Calculated properties

With DFT (LDA), we obtain for TiHf₂GeO₈ (space group #1) (remark: doubtful: it includes the strain energy of another functional's geometry) an energy of mixing from HfTiO4 and HfGeO4 in the Pc structure of 0.408 meV/atom.